First-principles data

Formula; Symmetry; System; Method; Remark; Result
tetradymite-type Sb2Te2Se; R-3m; Se_i center, in the growth that favours it most; r²SCAN+rVV10 with HSE06 band edges; further charges may be stable; "formation energy with Fermi level at valence band top (charge 0) 1.64 eV; formation energy with Fermi level at valence band top (charge -2) 3.15 eV"
Cd2Sn2SbP3; C2; Nb_Sn center; HSE06 hybrid DFT; -; "transition level above valence band (+1/0) 0.32 eV; transition level below conduction band (+1/0) 0.48 eV"
BaSr4Au2O8; I4/mmm; substitutional vanadium impurity at the Sr site; r²SCAN with HSE06 band edges; -; "transition level above valence band (+3/+1) 0.56 eV; transition level below conduction band (+3/+1) 2.46 eV; transition level above valence band (+1/0) 1.79 eV; transition level below conduction band (+1/0) 1.23 eV"
Ta2B; I4/mcm; (101) surface, ending in Ta over B; r2SCAN meta-GGA; -; tensile surface stress averaged over directions 3.6 N/m
Sc3IrZn3Ge2(11-20) surface; P-62m; top layer Zn, then 2 Sc and, on the other side, top layer 2 Zn, then IrGe2; r2SCAN meta-GGA; -; "mean surface energy 1.42 J/m²; mean tensile surface stress averaged over directions 0.7 N/m"
Sc2Rh5GaB2; P4/mbm; (110) surface, ending in 2 Ga over ScRh2 and, on the other side, ending in ScRh2 over B; r2SCAN meta-GGA; -; "mean surface energy 2.29 J/m²; mean tensile surface stress averaged over directions 1.8 N/m"
Sr2ZnP2; Cmc21; Li_Zn center, in the growth that favours it most; r²SCAN+rVV10 with HSE06 band edges; -; formation energy with Fermi level in mid gap -0.02 eV
Mg3TeSe2; Cc; Mg vacancy, site 4a at 0.03 0.41 0.02; r²SCAN+rVV10 with HSE06 band edges; -; "transition level above valence band (+2/0) 0.69 eV; transition level below conduction band (+2/0) 2.56 eV; transition level above valence band (0/-1) 1.09 eV; transition level below conduction band (0/-1) 2.16 eV; transition level above valence band (-1/-2) 1.79 eV; transition level below conduction band (-1/-2) 1.45 eV"
Li8TaNb7O24; R3; electron trapped by its own lattice distortion; r2SCAN meta-GGA; -; "trapping energy 0.40 eV; level below conduction band 1.06 eV; distortion energy 0.66 eV"
GaZr2(PO4)3; R-3c; (10-14) surface, ending in ZrO2 over O, from the bulk band edges; HSE06 hybrid DFT; -; ionization energy 6.98 eV
CaAl12O19; P63/mmc; neutral O vacancy, site 6h at 0.82 0.64 0.25, O-rich; r2SCAN meta-GGA; -; "unrelaxed formation energy 7.09 eV; change of net moment 0.0 μB"
zinc selenide; -; V_Se–H_i pair; r2SCAN meta-GGA; at or just beyond a band edge in HSE06; transition level above valence band (+3/+1) -0.38 eV
SrCu2O2; I41/amd; Cu_Sr center; r²SCAN with HSE06 band edges; further charges may be stable; "transition level above valence band (-1/-3) 3.02 eV; transition level below conduction band (-1/-3) 0.17 eV"
aluminum arsenide; -; Si_Al–Si_Al pair; HSE06 hybrid DFT; -; "net spin moment (charge +2) 0 μB; net spin moment (charge 0) 0 μB"
gallium arsenide; -; B_Ga–H_i pair; HSE06 hybrid DFT; -; "net spin moment (charge +1) 0 μB; net spin moment (charge 0) 1 μB; net spin moment (charge -1) 0 μB"
IGZO; P2/m; Al_Ga–H_i pair, an ordered alloy; HSE06 hybrid DFT; shallow levels aren't counted; only stable charge 1 e